## omega-niobium (space group P6/mmm), uniaxial [11̄00] strain of -1.5%
PET-OMAD-S (machine-learned potential) results
energy relative to the unstrained cell: 1.582 meV/atom
uniaxial stress, positive in tension: -1.902 GPa

## GaAl₅SbAs₅ (space group P3m1), -4.5% biaxial (0001) strain at constant perpendicular cell length
PBEsol results
energy relative to the unstrained cell: 55.35 meV/atom
mean in-plane stress, positive in tension: -9.081 GPa

## W2Co3Al (space group Cmmm), -2.4% biaxial strain in the (001) plane
PET-OMat-S (machine-learned potential) results
energy relative to the unstrained cell: 16.38 meV/atom
mean in-plane stress, positive in tension: -8.393 GPa

## MgAlIn₂ (space group I4̄m2), biaxially strained by -3% in the (001) plane
MACE-MPA-0 (machine-learned potential) results
energy relative to the unstrained cell: 6.775 meV/atom
mean in-plane stress, positive in tension: -1.668 GPa